DFT results

ordered Zn0.5Hg0.5S (No. 115) / DFT-PBEsol / elastic constant C13: 62.05 GPa / elastic constant C33: 91.85 GPa / elastic constant C44: 32.36 GPa / Poisson's ratio (Hill average): 0.353 / longitudinal speed of sound in a polycrystal: 4.026 km/s / transverse speed of sound in a polycrystal: 1.918 km/s
caesium azide (No. 123) / DFT-PBEsol / elastic constant C13: 10.93 GPa / elastic constant C33: 51.71 GPa / elastic constant C44: 1.61 GPa / Poisson's ratio (Hill average): 0.365
AlB2-type MgB2 (P6/mmm) / DFT (LDA) / elastic constant C13: 39.54 GPa / elastic constant C33: 282.4 GPa / elastic constant C44: 80.41 GPa
CSi7 (No. 115) / DFT-PBE (remark: doubtful) / elastic constant C13: 65.33 GPa / elastic constant C33: 179.5 GPa / elastic constant C44: 82.20 GPa
Cs3RbClI3 (R-3m) / DFT-PBEsol / elastic constant C13: 9.18 GPa / elastic constant C33: 22.44 GPa / elastic constant C44: 9.49 GPa
dhcp palladium / DFT-PBEsol / elastic constant C13: 153.4 GPa / elastic constant C33: 304.8 GPa / elastic constant C44: 42.13 GPa
ZnMg5Se6 (No. 146) / DFT-PBE / elastic constant C13: 31.80 GPa / elastic constant C33: 73.78 GPa / elastic constant C44: 15.40 GPa
SnPb4Te5 (No. 139) / DFT-PBEsol / elastic constant C13: 3.65 GPa / elastic constant C33: 129.0 GPa / elastic constant C44: 15.12 GPa / Poisson's ratio (Hill average): 0.244 / longitudinal speed of sound in a polycrystal: 3.214 km/s / transverse speed of sound in a polycrystal: 1.871 km/s